DFT results

According to HSE06, the (100) surface of Al₆AsSb₅ (C2) (film 6.4 angstroms in thickness) has an electron affinity χ of 4.81 eV.